Q: What does SevenNet-0 (machine-learned potential) give for Y4Co2Sn5 [C2/m]?
A: The Voigt–Reuss–Hill shear modulus is 21.40 GPa, the modulus of elasticity (Hill average) is 58.50 GPa, the Voigt-Reuss-Hill Poisson ratio ν_VRH is 0.366, the vL (polycrystal) is 3.866 km s⁻¹, the transverse sound velocity vt of the polycrystalline aggregate is 1.775 km s⁻¹ and the θD from the mean sound velocity is 207.3 K.